Ti3Fe4Ga (P4/mmm), +4.5% biaxial strain in the (001) plane by DFT (r2SCAN) (remark: doubtful: two programs disagree under PBEsol) -> index of refraction at 589 nm 4.799, extinction coefficient k at 589 nm 3.330, extinction coefficient k at 193 nm 2.083
tetragonal Nb4BaO6 (P4/mmm) by DFT (r2SCAN) -> index of refraction at 589 nm 3.151, index of refraction at 193 nm 1.725, extinction coefficient k at 193 nm 1.428
tetragonal IrMo3V4 (P4/mmm) by DFT (PBEsol) (remark: doubtful: two programs disagree under PBEsol) -> index of refraction at 589 nm 3.204, extinction coefficient k at 589 nm 3.845, extinction coefficient k at 193 nm 2.545
Ti4Co3IrSb4 (P-43m) by DFT (PBEsol) (remark: doubtful: two programs disagree under PBEsol) -> index of refraction at 589 nm 5.855, extinction coefficient k at 589 nm 3.786
tetragonal SnSe (I4/mmm) by DFT (LDA) (remark: doubtful) -> index of refraction at 589 nm 4.791; vs measured: SnSe (orthorhombic distorted rock salt, Pnma): refractive index 3.9 (300 K)
tetragonal ordered Hf0.5Zr0.5GeO4 (P-42m) by hybrid DFT (HSE06) (remark: doubtful: two programs disagree under PBEsol) -> index of refraction at 589 nm 2.121
cubic Fe3MnN4 (P-43m) by DFT (r2SCAN) (remark: doubtful: two programs disagree under PBEsol) -> index of refraction at 589 nm 3.044, extinction coefficient k at 589 nm 4.131, extinction coefficient k at 193 nm 1.662
hexagonal HfS2 (P-6m2) by TASK (remark: doubtful) -> index of refraction at 589 nm 2.802, extinction coefficient k at 589 nm 0.387; vs measured: HfS2 (P-3m1): refractive index 2.49
monoclinic SnHgAg2S3Se (Pm) by DFT (r2SCAN) (remark: doubtful) -> index of refraction at 589 nm 2.565
orthorhombic Cs2GeClBr3 (Immm) by DFT (LDA) -> index of refraction at 589 nm 2.289, index of refraction at 193 nm 1.822, extinction coefficient k at 193 nm 0.721
rhombohedral Pb2Nb3Ti3 (R32) by DFT (PBEsol) (remark: doubtful: two programs disagree under PBEsol) -> index of refraction at 589 nm 3.216
cubic Pt3NiSi8 (Pm-3m), +2.4% (110) biaxial strain, out-of-plane dimension fixed by DFT (PBEsol) (remark: doubtful) -> index of refraction at 589 nm 3.693, extinction coefficient k at 589 nm 2.207
orthorhombic MoBiN3 (Ama2) by DFT (r2SCAN) (remark: doubtful: two programs disagree under PBEsol) -> index of refraction at 589 nm 4.130
orthorhombic GaZnNO (Pca2_1) by hybrid DFT (HSE06) -> index of refraction at 589 nm 2.149, index of refraction at 193 nm 2.331, extinction coefficient k at 193 nm 0.437
monoclinic Sn6S2PoTe3 (C2/m), +2.25% uniaxial deformation along [010] by DFT (r2SCAN) (remark: doubtful) -> index of refraction at 589 nm 4.137
bcc Nb, (110) biaxial strain, ε = -0.8% by DFT (r2SCAN) (remark: doubtful: two programs disagree under PBEsol) -> index of refraction at 589 nm 2.947; vs measured: unstrained Nb (Im-3m): refractive index 2.93 (at 551 nm)